DFT results

Calculations on intermetallic PtAu in P6̄m2 with DFT (PBEsol) yield a computed band gap of 0.00 eV. Measurements on Au0.5Pt0.5 (alloy) find a band gap of 0 eV (metallic, no gap).

Calculations on SbPO₅ in C2/c with DFT-LDA yield a computed band gap of 3.01 eV.

With HSE06@PBE, we obtain for HfZrO₄ (hafnium zirconium oxide) in I4̄m2 a computed band gap of 6.03 eV.

Calculations on Ge₅SiN₈ in F4̄3m (+4.5% uniaxial strain along [111]) with GLLB-SC yield a computed band gap of 3.00 eV.

Calculations on SiGe in R3m (-0.5% biaxial strain in the (11-20) plane) with DFT (PBEsol) yield a computed band gap of 0.31 eV. Experiment gives Si0.5Ge0.5 (alloy, amorphous) an optical gap of 1.45 eV (film, hydrogenated a-Si,Ge:H, about 50 at.% Ge, glow discharge, Tauc plot).

Calculations on Mg₃ZnS₃Se in Pmm2 with HSE06@PBE yield a computed band gap of 3.64 eV.

Calculations on brookite TiO2 in Pbca with PW91 yield a computed band gap of 2.28 eV. In the lab, it shows a band gap of 3.0 eV (brookite).

Calculations on zincblende ZnS (+2% uniaxial strain along [111], other dimensions held) with GW (G0W0@PBE) yield a computed band gap of 3.20 eV. When unstrained ZnS (zincblende, F-43m) is measured, the band gap is 3.8 eV (direct).